HSE06 + transition-state theory with a kT/h prefactor gives a regular Si-O bond near the interface of SiO2 on Si0.75Ge0.25(001) strained to Si (0.6 Å into the Si0.75Ge0.25 from interface 1, total charge 0, reaction: Si-O + H2 → Si-H + H-O) (remark: one path at one site in one model; not checked against measurements) a log10 of the ZPE-corrected reverse rate constant in s⁻¹ at 125 °C of 6.1 and a log10 of the ZPE-corrected reverse rate constant in s⁻¹ at 400 °C of 9.1.
r2SCAN + one-dimensional multiphonon theory with HSE06 coupling gives a rhodium-on-hafnium substitution (Rh_Hf) in baddeleyite-type HfO2 (net spin 1 μB at charge -2 and 0 μB at charge -3, in a metastable form at charge -2) (remark: depends on where the coupling is taken; such values missed their lab check badly, and real capture can be far faster) a σ_n (direct multiphonon, 300 K, q = -2) of 1.9e-22 cm².
r2SCAN predicts that tetragonal (P42/nmc) HfO2 with Sn on 6.25% of the cation sites and uncompensated vacancies on 1.56% of the O sites (stress-free, one quasi-random Hf30Sn2O63 cell) (remark: not checked against measurements; the tetragonal cell is distorted, and is tetragonal only on average) has an ε_∞ (mean) of 4.77.
ωB97X-D3(BJ) predicts that gaseous BClI2⁻ (doublet, anion of: chlorodiiodoborane) has a Hirshfeld charge on B of -0.17 e, a Hirshfeld charge on Cl of -0.24 e, a partial charge per I atom (Hirshfeld) of -0.29 e, a Hirshfeld ρ_s(B) of 0.64, a Hirshfeld ρ_s(Cl) of 0.11 and a Hirshfeld spin density on each iodine atom of 0.13.
PBEsol (partly with r2SCAN force constants) + T-matrix and Boltzmann transport gives a hydrogen-on-arsenic substitution (H_As) in InAs (charge +2, H relaxed off the site, like an interstitial beside a vacancy, no free-carrier scattering, 1e20 defects/cm³, 300 K, relaxation-time approximation) (remark: the same calculation in r2SCAN missed its lab check on dopants that give free carriers; the defect's scattering is probably a little low; the host's gap nearly or wholly closes in this functional) a phonon frequency at 50% cumulative lattice thermal conductivity of 0.70 THz and a MFP at the 50% point of the phonon thermal conductivity accumulation function of 210 nm.
r2SCAN predicts that Li-Ti co-doped wurtzite GaN with 12.5% Li and 25% Ti on the cation sites (stress-free, one quasi-random Ga30Ti12Li6N48 cell) (remark: the same calculation in r2SCAN+rVV10 missed its lab check) has an ion-clamped dielectric constant perpendicular to c of 6.07 and an ε_zz^∞ (z ∥ c) of 6.42.
r2SCAN+rVV10 on rescaled rev-vdW-DF2 geometries predicts that Br in place of one Co atom 1.9 Å below the Co/Si-terminated CoSi2(110) surface (remark: the same calculation in rev-vdW-DF2 missed its lab check on pure metals; metastable, as the impurity lies over 1 eV lower away from the site) has a substitution energy with Br referenced to HBr(g) − ½ H2(g) and Co to ferromagnetic bulk Co of 3.81 eV and an impurity segregation energy, E(this site) − E(same site type 3.8 Å deep) of -0.49 eV.
rev-vdW-DF2 predicts that MeOH adsorbed on bare cubic TaN(100), distorted (coverage 0.65 per nm², intact) (remark: the thin slab distorts; the surface is metastable, as it has a lower form) has a shortest bond from adsorbate O to surface Ta of 2.25 Å.
HSE06 on r2SCAN geometries predicts that Hf-substituted In2O3 (Ia-3, 3.12% of In atoms replaced, dopant density 9.5×10²⁰ cm⁻³) (periodic array of neutral dopants, site beside 6 O, at the undoped r2SCAN lattice, site symmetry 2, no spin-orbit coupling) (remark: this method missed its lab check; another form is close in energy, and other methods may prefer it) has a calculated ΔE_g on doping (host-like band edges) of -0.007 eV.
LDA predicts that w-AlN:Sc with Sc at 8.33% of cation sites ((0001) film at 0% biaxial strain, one quasi-random Al44Sc4N48 cell) (remark: not checked against measurements) has a static dielectric constant perpendicular to c at fixed strain of 8.50 and a static dielectric constant along c at fixed strain of 10.41.
r2SCAN predicts that tetragonal (P42/nmc) HfO2 with N on 3.12% of the anion sites and compensating vacancies on 1.56% of the O sites (clamped to the polar phase's (111) plane at 0% biaxial strain, in its own lowest orientation, Hf32O61N2 cell) (remark: not checked against measurements; the tetragonal cell is distorted, and is tetragonal only on average) has an ε_∞ (mean) of 4.80.
r2SCAN+rVV10 predicts that Ca adatom on free-standing DV-graphene with 4 rim C atoms exchanged for N (where it lands, in a periodic sheet of 70 atoms) has a φ on the metal-atom side of 3.37 eV.
transition-state theory on ωB97M-V//r2SCAN+rVV10 predicts that the reaction [C2H3O2]* + Ru(chd)(CO)3 → [C2H3O2]Ru(chd)(CO)2* + CO (Ru(chd)(CO)3 = tricarbonyl(1,3-cyclohexadiene)ruthenium) at a full inhibitor layer of acetic acid (bound by AcOH + OH* → C2H3O2* + H2O; 3.4 per nm²) on amorphous SiO2 surface bearing 4.1 OH groups per nm² (1.45 nm² cell, gas at 10 Pa) (remark: not checked against measurements; from a constrained structure, not a true saddle; one patch of a glass that a learned potential made; the slab has a lower form; with estimated vibrations) has a log k (base 10, k in s⁻¹) for the surface reaction from the adsorbed state at 250 °C of -2.3.
r2SCAN predicts that the aluminum–vacancy complex (Al_Si–V_N) in Si2N2O [Cmc2_1] (charge 0) has a Bader charge on a single O atom at 2.0 Å from the defect centre of -1.63 e, an avg. Bader charge (2 N sites, 2.2 Å from defect center) of -2.32 e, a Bader charge on a single Si atom at 2.2 Å from the defect centre of 2.29 e, a Bader charge on a single Si atom at 2.4 Å from the defect centre of 2.36 e, a Bader charge on a single N atom at 2.8 Å from the defect centre of -2.29 e and an avg. Bader charge (2 Si sites, 3.0 Å from defect center) of 3.13 e.
ωB97X-D3(BJ) gives gaseous HfF2Cl2⁻ (doublet, anion of: dichlorodifluorohafnium) an E_ZPE of 0.142 eV, a lowest harmonic vibrational wavenumber of 68 cm⁻¹ and a highest harmonic vibrational frequency of 570 cm⁻¹.
r2SCAN+rVV10 predicts that Al(NMe2)3 adsorbed on Ru(0001), with a quarter layer of O in hcp hollows (2×2) (coverage 0.99 per nm², intact) has a shortest bond from adsorbate H to surface Ru of 1.92 Å, a shortest bond from adsorbate Al to surface O of 1.81 Å, a maximum adsorption-induced C–H bond length change of 0.090 Å, a maximum adsorption-induced Al–N bond length change of 0.065 Å and a maximum adsorption-induced C–N bond length change of -0.047 Å.
transition-state theory on r2SCAN+rVV10 gives the reaction [C4H9S]* + AlEt3 → Et* + [C4H9S]AlEt2 (AlEt3 = triethylaluminium) at a full inhibitor layer of butanethiol (bound by BuSH → C4H9S* + ½ H2; 5.9 per nm²), less one molecule per cell, on clean molybdenum (110) surface (1.54 nm² cell, gas at 10 Pa) (remark: not checked against measurements; a higher saddle may lie on the way; from a constrained structure, not a true saddle; the top may be a constrained point on the way into the layer; with estimated vibrations) a lg(A/s⁻¹) for the forward reaction of the adsorbed reactant, T = 250 °C of 10.7 and a log k (base 10, k in s⁻¹) for the surface reaction from the adsorbed state at 250 °C of -7.7.
ωB97X-D3(BJ) gives the activated complex through which BBr3 and BH3 exchange ligands in the gas phase to form BHBr2 and BH2Br (singlet path, step 2 of 2) an absolute frequency of the imaginary mode of 133 cm⁻¹, a B-B bond length for the extra bond linking the two reactants of 2.54 Å, a boron–boron Mayer bond order for the additional bond joining the two reactants of 0.12 and a Σq_Hirshfeld (atoms of reactant 1) of 0.03 e.
rev-vdW-DF2 gives Pt6Si5 [P2_1/m] a V/N of 15.5 Å^3/atom.
r2SCAN predicts that an O atom (bonded to 1 In, 1 Ga and 1 Zn; 3.71 Å from the defect) at interstitial H (charge +1; as a hydroxyl; nearest metals Ga at 2.3 Å, Zn at 2.4 Å, Zn at 2.6 Å, In at 2.8 Å and In at 2.8 Å) in InGaZnO4 with an amorphous structure (remark: not checked against measurements; a learned potential made the glass; includes a lasting rearrangement of the glass; without the cell's charged background, about 0.2 eV higher per unit of positive charge; with the core hole its sign may differ) has an initial-state O 1s core-level shift (CLS) from the mean O binding energy in the defect-free film of -0.29 eV and an initial-state O 1s core-level shift (CLS) from the same atom's binding energy in the pristine structure of -0.33 eV.
HSE06 at r2SCAN's lattice predicts that N on O's site next to interstitial H in HfSiO4 [I41/amd] (charge 0, C1 symmetry, local vibrational mode: the 3rd highest of 3, a bend or wag of H across its bond to N, in a phonon gap) (remark: its lab check passed, but had no case like this) has a harmonic frequency ω of 801 cm⁻¹.
PBEsol (partly with r2SCAN force constants) + T-matrix and Boltzmann transport predicts that Er on In's site in bixbyite In2O3 [Ia-3] (C2-symmetric In site, neutral) (remark: the same calculation in r2SCAN missed its lab check) has a lattice thermal conductivity at 300 K for a defect concentration of 1 × 10¹⁷ cm⁻³ of 12.8 W/(m K), a phonon heat conductivity for 1 × 10¹⁸ defects per cubic centimetre at 300 K of 12.8 W/(m K), a 300 K lattice thermal conductivity at a defect density of 1E19 cm-3 of 12.7 W/(m K), a lattice heat conductivity for 1 × 10²⁰ defects per cubic centimetre at 300 K of 12.2 W/(m K) and a κ_ph (T = 300 K, n_def = 1 × 10²¹ cm⁻³) of 9.81 W/(m K).
r2SCAN+rVV10 gives the etch step (*Si)(*SiH)2SiF + F2(g) → (*Si)(*SiH)SiF2 + *SiHF (F2 breaking the Si-Si chain bond) on Si(110) surface with each topmost Si atom bonded to one H atom (1.25 nm² cell) (remark: this method missed its lab check on barriers; a lower path may exist; for an etchant aimed at that atom, though a free one may go elsewhere; no saddle was found) an activation energy barrier with the start of the path taken as zero of 0.00 eV.
r2SCAN ΔSCF on r2SCAN+rVV10 geometries predicts that a Si atom (in Cl2Si; bonded to 2 Cl, and to 3 Ir of the surface) of reacted Si2Cl6 (split into Cl2Si (on Ir), Cl3Si (on Ir) and Cl (on Ir)) on adsorbate-free Ir(111) (coverage 0.98 per nm²) (remark: not checked against measurements; other products may be lower) has a Si 2p3/2 CLS (reference: Si bonded to 3 Cl and Si in Si2Cl6 gas, adsorbate-free surface WF added) of -3.18 eV, an initial-state part of the Si 2p3/2 XPS chemical shift relative to silicon with 3 Cl and one Si as bonded neighbors in Si2Cl6 vapor (work function of the surface before adsorption added) of -0.43 eV and a final-state contribution to the Si 2p3/2 core-level shift relative to Si bonded to 3 Cl and Si in gas-phase Si2Cl6 after adding the work function of the adsorbate-free surface of -2.75 eV.